## chromium(III) oxychloride, nanosheet
PBE+U results
net magnetization: 1.00 μB/atom

## RuCoAl (I4mm), (100) surface, 5.7 Å film
DFT-PBEsol results
remark: doubtful
net magnetization: 0.36 μB/atom